[r²SCAN+rVV10] BaSnS3 [Pnma], (011) surface, ending in Ba over S, from the bulk band edges: electron affinity = 4.11 eV
[r²SCAN on a learned potential's paths] Ba3Al2Ge4 [C2/m, no. 12], Ge vacancy (Va_{Ge}) diffusion, path: the easiest: migration barrier = 1.24 eV
[r²SCAN] ErNiSi3 [Cmmm], (001) surface, ending in NiSi2 over ErSi: work function = 5.17 eV
[DD-RSH-CAM] C4H4BrN2NaO3 [C2/c, no. 15], Va_{O}, crystallographic site 8f, atomic coordinates (0.15, 0.12, 0.37): transition level above valence band (+1/0) = 1.35 eV, transition level below conduction band (+1/0) = 5.42 eV, transition level above valence band (0/-1) = 5.63 eV, transition level below conduction band (0/-1) = 1.15 eV
[r²SCAN] D0c Pt3Al: calculated band gap = 0.00 eV
[HSE] ordered AgTe0.5S1.5 [Cc, no. 9], Sb_{Te}: transition level above valence band (+1/-1) = 0.45 eV, transition level below conduction band (+1/-1) = 1.82 eV
[r²SCAN] calcite-type indium borate [R-3c, no. 167], (10-17) face, terminated by a half layer of InO2, with BO beneath, from the bulk band edges: ionization potential = 7.58 eV
[r²SCAN+rVV10 with HSE06 band edges] TlLuTe2 [R-3m, no. 166], Va_{Te} (remark: further charges may be stable): unpaired electrons (charge +2) = 0.00, unpaired electrons (charge +1) = 1, unpaired electrons (charge 0) = 0.00